* monoclinic La3B2C2N2 (space group C2/m, no. 12), ε_biax = +0.5% in the (100) plane: r²SCAN density of states within about 0.2 eV of the Fermi level 0.226 states/eV per atom, energy relative to the unstrained cell 0.405 meV/atom, mean in-plane stress, positive in tension 0.944 GPa
* half-Heusler VCoGe: LDA mean electron mass 0.36 m_e